| crystal | space group | case | method | remark | result |
|---|---|---|---|---|---|
| ordered Hf<sub>0.5</sub>Zr<sub>0.5</sub>O<sub>2</sub> | Pc, #7 | hafnium-site iron, M<sub>tot</sub> = 4 μ_B at q = +2, M<sub>tot</sub> = 5 μ_B at q = +1, metastable state at q = +1 | HISS | the same atoms are lower as another defect; a lower electronic state was found; such values missed their lab check | emission FWHM at 0 K for electron capture in charge state +2 0.61 eV |
| amorphous multicomponent oxide with In, Ga and Zn cations in a mole ratio of 1:3:6 | - | O atom (neighbours Ga at 1.84 Å (which has 4 O), Zn at 1.96 Å (4 O), In at 2.16 Å (5 O)), pristine structure from quench run 7, 1 eV line broadening, absolute energy scale set by the measured peak of ZnO | LAK with a full core hole on r2SCAN geometries | not checked against measurements; a learned potential made the glass | O K-edge absorption cross section at the 1st of 2 peaks 1.10 Mb; O K-edge XAS peak cross-section (peak 2 of 2) 0.93 Mb |
| a-In-Zn-O (cation ratio In:Zn = 5:1) | - | O atom (bonded to 4 In at 2.12 to 2.39 Å), sample 6, generated by quenching, no defect introduced | r2SCAN with semicore states | such values missed their lab check; a learned potential made the glass | ¹⁷O QCC (C_Q) 2.06 MHz |
| pristine α-Al<sub>2</sub>O<sub>3</sub>(0001) | - | ordered monolayer of the phosphonic acid C11H26NO3P (R-PO(OH)2 → RPO3H* + H*, R = 11-aminoundecyl, H* on a surface anion), surface density 3.41 molecules per nm², 2 in each cell | r2SCAN+rVV10 on rev-vdW-DF2 geometries | not checked against measurements; protons moved, so the layer isn't quite the equation's product; includes a rearrangement of the surface | ΔE<sub>rxn</sub> per molecule (vs uncoated surface + gas, negative if favourable) -4.65 eV |